DFT results

[Sr(OH)2(H2O)6] (solvent: water), distorted square antiprismatic, singlet by ωB97M-V/SMD//B3LYP-D4 with no outer waters => Wiberg bond order from Sr to hydroxide 0.07, highest Wiberg bond order from Sr to water 0.05